Formula  Space group  System  Functional  Remark  Result  experimental value
Ga₄Pd₆Y  P6̄m2  mercury-for-gallium substitution (9-fold site), site fraction 1/12  HISS  -  density of states within about 0.4 eV of the Fermi energy 0.318 states/eV per atom  -
Ir₂Cr (101̄0) surface  P6̄2m  18.5-Å-thick slab  PBEsol  -  nearest-neighbor distance averaged over all atoms 2.522 Å; slab thickness between the outermost nuclei 16.62 Å; min. internuclear distance 2.471 Å  -
Sr2ScO3Cl  P4/nmm  -  PBEsol  -  Debye temperature from elastic constants 421.9 K  -
MnCu2In  Fm-3m  (110) surface, 4.3 Å film  PBEsol+DMFT  -  largest lasting magnetic moment of any d shell in the paramagnetic regime 3.863 μB; largest instantaneous d-shell magnetic moment 3.936 μB  -
Al₃Ag₇  P1̄  lead-for-aluminum substitution (next to 12 Ag), site fraction 1/9  vdW-DF2  -  density of states within about 0.4 eV of the Fermi energy 0.279 states/eV per atom  -
CaZrV2O8  I-4m2  -  BEEF-vdW  -  formation enthalpy -2.88 eV per atom  -
FeNbO4  C2/m  N substituting for O (site 2 of 4), 1 in 24  r2SCAN  not the ground state  calculated widest band gap in the vicinity of the Fermi level 1.058 eV; calculated E_LUMO − E_HOMO 1.058 eV  undoped FeNbO4 (phase not stated): optical gap = 2.05 eV (indirect, photoelectrolysis quantum efficiency)
LuPtSn  P-62m  (10-10) surface, 12.8 Å film  r2SCAN+SOC  -  density of states within about 0.2 eV of the Fermi energy 0.464 states/eV per atom  -
NiCo₈MoTa₂  P3m1  neutral tantalum vacancy (next to 10 Co, 3 Ni and 3 Ta), 36-atom supercell  r2SCAN  -  average nearest-neighbor outward relaxation at the defect site -0.038 Å; largest displacement of a host atom 0.181 Å  -
SnTaTi₂  P4₂/mmc  neutral tantalum vacancy, 32-atom host supercell, chemical potentials taken from the elemental phases  r2SCAN+SOC  doubtful: it includes the strain energy of another functional's geometry  E_form 1.32 eV  -
ordered Hf₂Se₀.₅S₀.₅  P6̄m2  neutral oxygen interstitial defect, 24-atom supercell  r2SCAN  -  density of states within about 0.4 eV of the Fermi energy 0.420 states/eV per atom  -
ordered TaWS₁.₅Se₂.₅  Pm  neutral interstitial selenium, 24-atom supercell  rev-vdW-DF2  doubtful: the cells may differ in a second way, such as a distortion that only some of them made, so their differences needn't come from the stated change  density of states within about 0.4 eV of the Fermi energy 0.327 states/eV per atom  -